First-principles data

With r2SCAN+D3(BJ), we obtain for cuprous telluride (Cu₂Te) [P4/nmm, #129] a D_calc of 8.416 g/cm^3, a ⟨d_NN⟩ of 2.618 Å, a unit-cell edge length a of 4.067 Å, a lattice parameter c of 6.077 Å and a minimum nearest-neighbour distance for Cu of 2.577 Å. As measured, Cu2Te (hexagonal, P6/mmm) has a density of 7.27 g/cm³.